Calculated properties

cubic Mo₆CoIr (space group Pm-3) was studied in r2SCAN, where its DOS within ~0.4 eV of EF equals 0.945 states/eV per atom, its spin polarization ratio near the Fermi energy equals -8.38 %, its maximum local spin moment equals 1.815 Bohr magnetons and its mixing enthalpy with respect to Pm-3n Mo₃Ir and Pm-3n Mo₃Co equals -0.727 meV atom⁻¹.

N_O (site 3 of 4) in monoclinic YScTi₂O₇ (space group C2) (14.3% N) was studied in PBEsol+SOC, where its total spin magnetic moment of the cell equals 1 Bohr magnetons, its maximum local spin moment equals 0.515 Bohr magnetons and its largest magnitude of the atomic orbital moment μL equals 0.001 Bohr magnetons.

A two-dimensional structure of monoclinic HfVS₂Se₂ (space group Pm) (1 layer) was studied in HISS, where its DOS within ~0.2 eV of EF equals 0.209 states/eV per atom, its spin polarization ratio near the Fermi energy equals 46.22 % and its maximum local spin moment equals 1.715 Bohr magnetons.

Within HSE06@PBE, a two-dimensional structure of monoclinic ordered Sb₂S₀.₅Se₀.₅Te₂ (space group Cm) (1 layer) (remark: doubtful) is found to have an IP of 5.05 eV.